MACE-MPA-0 (machine-learned potential) gives tetragonal Pb2HfTiO6 [P4mm] (under biaxial strain of -0.8% in the (001) plane) a ΔE vs. the undeformed cell of 0.703 meV atom⁻¹ and a mean biaxial stress (tension positive) of -0.912 GPa.
GFN1-xTB (tight binding) gives Co3NiSi8 [Pmmm] (+3% biaxial strain in the (001) plane, other dimensions held) a ΔE vs. the undeformed cell of 23.19 meV atom⁻¹ and a mean biaxial stress (tension positive) of 7.870 GPa.